Simulation summary

a-In-Zn-O (cation ratio In:Zn = 2:1), O atom (neighbours Zn at 1.95 Å (which has 4 O), Zn at 1.99 Å (4 O), In at 2.14 Å (5 O), In at 2.52 Å (6 O); 3.9 Å from the defect) at an O vacancy (charge +2; the missing O was bonded to 4 In; nearest metals In at 2.3 Å, In at 2.4 Å, In at 2.5 Å, In at 2.8 Å and Zn at 3.4 Å) / r²SCAN with half a core hole (remark: such values missed their lab check; a learned potential made the glass) / shift of the onset of the O K-edge absorption (relative to the same atom without the defect): 0.14 eV / shift of the centroid of the O K-edge absorption (relative to the same atom without the defect): -0.11 eV
non-crystalline In–Ga–Zn oxide with [In]:[Ga]:[Zn] = 1:3:2, O atom (neighbours Ga at 1.88 Å (which has 4 O), Zn at 1.99 Å (4 O), Zn at 2.08 Å (5 O), Zn at 2.20 Å (4 O); 2.79 Å from the defect) at an O vacancy (charge 0; the missing O was bonded to 2 In and 2 Zn; nearest metals Zn at 1.4 Å, In at 1.8 Å, Zn at 2.3 Å, In at 3.1 Å and Zn at 3.2 Å) / r²SCAN with a full core hole (remark: such values missed their lab check; a learned potential made the glass) / shift of the onset of the O K-edge absorption (relative to the same atom without the defect): 0.16 eV / shift of the centroid of the O K-edge absorption (relative to the same atom without the defect): 0.09 eV
non-crystalline In–Ga–Zn oxide with [In]:[Ga]:[Zn] = 2:1:3, O atom (neighbours Ga at 1.93 Å (which has 4 O), In at 2.08 Å (5 O), In at 2.23 Å (6 O); 1.95 Å from the defect) at an O vacancy (charge +2; the missing O was bonded to 3 In and 1 Zn; nearest metals In at 2.1 Å, In at 2.4 Å, In at 2.7 Å, Zn at 2.8 Å and Zn at 3.4 Å) / r²SCAN with a full core hole (remark: such values missed their lab check; a learned potential made the glass; includes a lasting rearrangement of the glass) / shift of the onset of the O K-edge absorption (relative to the same atom without the defect): -0.87 eV / shift of the centroid of the O K-edge absorption (relative to the same atom without the defect): -0.13 eV
low-density a-InGaZnO4 model with ρ = 4.75 g·cm⁻³, O atom (neighbours Ga at 1.84 Å (which has 4 O), In at 2.09 Å (4 O), In at 2.14 Å (5 O); 2.75 Å from the defect) at an O vacancy (charge +2; the missing O was bonded to 2 In and 1 Ga; nearest metals In at 2.1 Å, In at 2.3 Å, Ga at 2.7 Å, Ga at 3.3 Å and Ga at 3.9 Å) / r²SCAN with a full core hole (remark: such values missed their lab check; a learned potential made the glass) / shift of the onset of the O K-edge absorption (relative to the same atom without the defect): -0.45 eV / shift of the centroid of the O K-edge absorption (relative to the same atom without the defect): -0.15 eV
a-In-Ga-O (cation ratio In:Ga = 1:5), O atom (neighbours Ga at 1.90 Å (which has 4 O), Ga at 1.93 Å (4 O), Ga at 1.98 Å (4 O); 3.88 Å from the defect) at an O vacancy (charge +2; the missing O was bonded to 3 Ga; nearest metals Ga at 2.0 Å, Ga at 2.1 Å, Ga at 2.5 Å, In at 3.0 Å and Ga at 3.3 Å) / r²SCAN with half a core hole (remark: such values missed their lab check; a learned potential made the glass) / shift of the onset of the O K-edge absorption (relative to the same atom without the defect): 0.20 eV / shift of the centroid of the O K-edge absorption (relative to the same atom without the defect): -0.14 eV
a-Ga-Zn-O (cation ratio Ga:Zn = 5:1), O atom (neighbours Ga at 1.87 Å (which has 4 O), Ga at 1.96 Å (5 O), Ga at 2.00 Å (4 O), Ga at 2.25 Å (5 O); 2.92 Å from the defect) at an O vacancy (charge +2; the missing O was bonded to 3 Ga; nearest metals Ga at 2.3 Å, Ga at 2.3 Å, Ga at 2.9 Å, Ga at 3.0 Å and Zn at 3.3 Å) / r²SCAN with half a core hole (remark: such values missed their lab check; a learned potential made the glass; includes a lasting rearrangement of the glass) / shift of the onset of the O K-edge absorption (relative to the same atom without the defect): -0.89 eV / shift of the centroid of the O K-edge absorption (relative to the same atom without the defect): -0.05 eV